Computed values

low-density amorphous structure of InGaZnO4 at 5.53 grams per cubic centimetre, Zn atom (neighbours O at 1.94, 1.94 and 2.09 Å; H at 1.62 Å; nearest metal Zn at 2.85 Å; 1.62 Å from the defect) at interstitial H (charge -1; as H on metal; nearest metals Zn at 1.6 Å, Zn at 1.7 Å, In at 3.2 Å, In at 3.4 Å and Zn at 3.4 Å) by r2SCAN ΔSCF (remark: not checked against measurements; a learned potential made the glass; usually not the lowest form at this charge; without the cell's charged background, about 0.2 eV higher per unit of positive charge) -> core-level Zn 2p binding-energy shift (relative to its element's mean in the defect-free film) 0.19 eV